Computed values

According to r2SCAN+rVV10, CsSbS2 (C2/c, monoclinic) has a total magnetic moment per atom of 0.00 μ_B/atom.

According to r²SCAN, SrRuCdH6 (F-43m, cubic) has a total magnetic moment per atom of 0.00 μ_B/atom.

According to r²SCAN, TiCoB (P-62m, hexagonal) has a total magnetic moment per atom of 0.00 μ_B/atom.

According to r²SCAN, RbThAu4 (P6/mmm, hexagonal) has a total magnetic moment per atom of 0.00 μ_B/atom.

According to r²SCAN, LiMnAs (P4/nmm) has a total magnetic moment per atom of 0.00 μ_B/atom.

According to r2SCAN+rVV10, Cd2Br5(CN) (Cm, monoclinic) has a total magnetic moment per atom of 0.00 μ_B/atom.

According to r²SCAN, ScMgZr2 (Fm-3m) has a total magnetic moment per atom of 0.00 μ_B/atom.

At the r2SCAN+rVV10 level, NaAuTe2 (C2/m, monoclinic) shows a total magnetic moment per atom of 0.00 μ_B/atom.

At the r²SCAN level, cubic Laves phase HfZn2 shows a total magnetic moment per atom of 0.36 μ_B/atom.

At the r2SCAN+rVV10 level, KAgI2 (Cmc21, orthorhombic) shows a total magnetic moment per atom of 0.00 μ_B/atom.

According to r²SCAN, PbSi5O12 (C2/m) has a total magnetic moment per atom of 0.00 μ_B/atom.

At the r²SCAN level, LaOI (P4/nmm, tetragonal) shows a total magnetic moment per atom of 0.00 μ_B/atom.

At the r²SCAN level, YCoAl2 (Cmcm, orthorhombic) shows a total magnetic moment per atom of 0.00 μ_B/atom.

According to r²SCAN, VMnCo3Sn (P-3m1, trigonal) has a total magnetic moment per atom of 1.17 μ_B/atom.

According to r2SCAN+D4, HgIF (Pmmn) has a total magnetic moment per atom of 0.00 μ_B/atom.

According to r2SCAN+rVV10, NaTh2N3 (Immm, orthorhombic) has a total magnetic moment per atom of 0.00 μ_B/atom.

At the r²SCAN level, TlBH4 (P63mc, hexagonal) shows a total magnetic moment per atom of 0.00 μ_B/atom.

At the PBEsol level, ScTa2B4C (R-3m) shows a total magnetic moment per atom of 0.00 μ_B/atom.

At the r²SCAN level, BaRuRhN (Pmmm, orthorhombic) shows a total magnetic moment per atom of 0.00 μ_B/atom.

According to r2SCAN+D4, LiBiSe2 (Fdd2, orthorhombic) has a total magnetic moment per atom of 0.00 μ_B/atom.

According to r2SCAN+rVV10, Au2HgP2 (Cmcm, orthorhombic) has a total magnetic moment per atom of 0.00 μ_B/atom.

At the r2SCAN+rVV10 level, Sn2OF2 (Amm2, orthorhombic) shows a total magnetic moment per atom of 0.00 μ_B/atom.

According to PBEsol, Sc5Zr3In4N4 (P3m1, trigonal) has a total magnetic moment per atom of 0.00 μ_B/atom.

According to r²SCAN, Ag2S (Cmcm) has a total magnetic moment per atom of 0.00 μ_B/atom.